rev-vdW-DF2 predicts that the (11-20) surface of WTiSi$_{2}$C$_{4}$ (P3m1) (7.9 Å slab) has a calculated band gap of 0.00 eV.
PBEsol gives the (100) surface of YSc$_{2}$Sb$_{3}$ (I4/mmm) (8.4 Å slab) a calculated band gap of 0.00 eV.